Calculated properties

MoF6 adsorption complex on OH-covered amorphous HfO2, with 6.7 OH groups/nm², coverage 0.84 × 10¹⁴ cm⁻², molecular state by r2SCAN+rVV10 (remark: partly dissociated, with a bond stretched by over 18%; one small patch, and a learned potential made the glass; a bond of the surface opens) → adsorption-induced deformation energy of the surface 5.57 eV, energy cost of distorting the adsorbate from its free geometry to its adsorbed geometry 4.49 eV, interaction energy between the distorted adsorbate and distorted surface -12.25 eV, ΔEc,nl on adsorption (nonlocal dispersion term) -0.40 eV
hexafluorobutadiene adsorbed on Si(100)-(2×1), with one NH2 and one H on each dimer, and every NH2 on the same side of the row, coverage 0.85 × 10¹⁴ cm⁻², molecular state by r2SCAN+rVV10 (remark: at best metastable, as a reacted form is lower in r2SCAN+rVV10) → adsorption-induced deformation energy of the surface 0.01 eV, energy cost of distorting the adsorbate from its free geometry to its adsorbed geometry 0.00 eV, interaction energy between the distorted adsorbate and distorted surface -0.44 eV, ΔEc,nl on adsorption (nonlocal dispersion term) -0.26 eV